DFT results

r2SCAN meta-GGA predicts that SrIr2Ga2 (Fddd) has a shear modulus of 38.5 GPa, a Young's modulus of elasticity of 102 GPa, a Poisson's ratio (μ) of 0.33, a density of 9.94 g/cm3, a bulk modulus of elasticity of 94.8 GPa and an elastic anisotropy (universal index) of 0.42.
r2SCAN+rVV10 predicts that C8H11FeO5 (P21/m) has a shear modulus of 11.9 GPa, a Young's modulus of elasticity of 31.0 GPa, a Poisson's ratio (μ) of 0.30, a density of 1.87 g/cm3, a bulk modulus of elasticity of 24.2 GPa and an elastic anisotropy (universal index) of 3.0.
r2SCAN meta-GGA gives Ca7CuPt2O12 (C2) a shear modulus of 55.2 GPa, a Young's modulus of elasticity of 143 GPa, a Poisson's ratio (μ) of 0.30, a density of 5.57 g/cm3, a bulk modulus of elasticity of 116 GPa and an elastic anisotropy (universal index) of 0.58.
r2SCAN meta-GGA gives Ti4GaC2P (P-6m2) a shear modulus of 117 GPa, a Young's modulus of elasticity of 284 GPa, a Poisson's ratio (μ) of 0.21, a density of 5.00 g/cm3, a bulk modulus of elasticity of 165 GPa and an elastic anisotropy (universal index) of 0.06.